Calculated properties

orthorhombic Li2AgI3 in Cmc2_1, no. 36 / PBEsol / formation energy: -1.03 eV/atom